Q: What does r2SCAN+rVV10 give for BaKHI2 [P4/nmm]?
A: The electron density-of-states effective mass is 1.0 m₀, the conduction-band effective DOS at room temperature is 2.5e+19 cm^-3, the energy separation to the next conduction band is 0.55 eV, the valence-band hole effective mass is 3.6 m₀, the density-of-states mass m_d* for holes is 7.3 m₀ and the effective density of states at the valence band edge at room temperature is 5e+20 cm^-3.

Task: estimate the r2SCAN+U result for Ni2V2O7 [P21/c].
Answer: electron density-of-states effective mass 7.0 m₀, conduction-band effective DOS at room temperature 4.7e+20 cm^-3, spacing of the two lowest conduction bands in the spin channel of the CBM 0.00 eV, valence-band hole effective mass 6.9 m₀, density-of-states mass m_d* for holes 6.1 m₀ and effective density of states at the valence band edge at room temperature 3.7e+20 cm^-3

Task: estimate the r2SCAN+rVV10 result for ZnPbCl4 [I41/amd].
Answer: electron density-of-states effective mass 3.5 m₀, conduction-band effective DOS at room temperature 1.6e+20 cm^-3, energy separation to the next conduction band 0.00 eV, valence-band hole effective mass 1.1 m₀, density-of-states mass m_d* for holes 3.1 m₀ and effective density of states at the valence band edge at room temperature 1.4e+20 cm^-3

Task: estimate the DFT-r2SCAN result for SmBS3 [Pna21].
Answer: electron density-of-states effective mass 7.2 m₀, conduction-band effective DOS at room temperature 4.8e+20 cm^-3, energy separation to the next conduction band 0.00 eV, valence-band hole effective mass 2.3 m₀, density-of-states mass m_d* for holes 5.1 m₀ and effective density of states at the valence band edge at room temperature 2.9e+20 cm^-3

Task: estimate the DFT-r2SCAN result for IrCs3F6 [C2/m].
Answer: electron density-of-states effective mass 7.7 m₀, conduction-band effective DOS at room temperature 5.4e+20 cm^-3, energy separation to the next conduction band 0.00 eV, density-of-states mass m_d* for holes 33 m₀, effective density of states at the valence band edge at room temperature 4.7e+21 cm^-3 and energy offset between the first and second valence bands 0.00 eV

Q: What does DFT-r2SCAN give for PuCa2O4 [Pbam]?
A: The electron density-of-states effective mass is 20 m₀, the conduction-band effective DOS at room temperature is 2.2e+21 cm^-3, the spacing of the two lowest conduction bands in the spin channel of the CBM is 0.00 eV, the valence-band hole effective mass is 16 m₀, the density-of-states mass m_d* for holes is 14 m₀ and the effective density of states at the valence band edge at room temperature is 1.4e+21 cm^-3.

Q: What does DFT-r2SCAN give for AlY2F9 [P-3m1]?
A: The electron density-of-states effective mass is 0.65 m₀, the conduction-band effective DOS at room temperature is 1.3e+19 cm^-3, the energy separation to the next conduction band is 0.75 eV, the valence-band hole effective mass is 5.0 m₀, the density-of-states mass m_d* for holes is 18 m₀ and the effective density of states at the valence band edge at room temperature is 2e+21 cm^-3.

Q: What does DFT-r2SCAN give for HgTl3Rb3F8 [R-3m]?
A: The electron density-of-states effective mass is 0.79 m₀, the conduction-band effective DOS at room temperature is 1.8e+19 cm^-3, the energy separation to the next conduction band is 1.07 eV, the valence-band hole effective mass is 9.1 m₀, the density-of-states mass m_d* for holes is 10 m₀ and the effective density of states at the valence band edge at room temperature is 8.5e+20 cm^-3.